[r²SCAN+rVV10] substitutionally doped 2H-MoS2 (P63/mmc, Re on Mo, site fraction 12.5%, N_Re = 2.3×10²¹ cm⁻³), bulk layered crystal, periodic array of neutral dopants, at the undoped r2SCAN+rVV10 lattice, site symmetry -6m2 (remark: not checked against measurements): mean NN distance dNN of Re = 2.386 Å, Re displacement from the substitutional site = 0.00 Å, average bond length of the replaced host atom before doping = 2.405 Å